Compound & Space group & experiment & Theory & Result \\
\hline
K2PdPo2 & Immm & - & hybrid DFT (HSE06) & computed least direct gap 1.49 eV; computed band gap with spin-orbit coupling 0.00 eV \\
La$_3$CmO$_4$Cl$_4$ & Pmm2 & - & hybrid DFT (HSE06) & computed least direct gap 5.65 eV; computed band gap with spin-orbit coupling 4.98 eV \\
NiTl$_2$Cl$_2$F$_2$ & C2/m & - & hybrid DFT (HSE06) & computed least direct gap 4.13 eV; computed band gap with spin-orbit coupling 4.03 eV \\
Rb$_2$SeO$_3$ & P321 & - & DFT (r2SCAN) & computed least direct gap 4.95 eV \\
Zn$_3$YAs$_3$ & Ama2 & - & hybrid DFT (HSE06) & computed least direct gap 1.52 eV; computed band gap with spin-orbit coupling 0.73 eV \\
SnAlAgSe$_4$ & I$\bar{4}$ & SnAlAgSe4 (tetragonal): band gap = 1.85 eV & hybrid DFT (HSE06) & computed least direct gap 2.09 eV; computed band gap with spin-orbit coupling 1.97 eV; computed least direct gap with spin-orbit coupling 1.97 eV \\
Li2V3O6 & P1 & - & hybrid DFT (HSE06) & computed least direct gap 2.09 eV \\
U$_3$Cu$_2$Se$_7$ & P6$_3$ & - & hybrid DFT (HSE06) & computed least direct gap 1.03 eV \\
PuLi$_3$N$_3$ & I4/mmm & - & hybrid DFT (HSE06) & computed least direct gap 1.45 eV \\
YSr$_2$NaSe$_4$ & P2/m & - & hybrid DFT (HSE06) & computed least direct gap 2.16 eV; computed band gap with spin-orbit coupling 2.03 eV; computed least direct gap with spin-orbit coupling 2.03 eV \\
Cs2TaI6 & Fm-3m & - & hybrid DFT (HSE06) & computed least direct gap 1.25 eV \\
CH$_8$N$_3$O$_3$P & P2$_1$ & - & hybrid DFT (HSE06) & computed least direct gap 7.44 eV; computed band gap with spin-orbit coupling 7.29 eV \\